Simulation summary

Pb2CoMgO4 [P4/mmm, No. 123] by PBE => D(E) averaged from about 0.2 eV below to about 0.2 eV above E_F 0.433 states/eV per atom, near-E_F spin polarization -30.30 %, maximum local spin moment 0.704 Bohr magnetons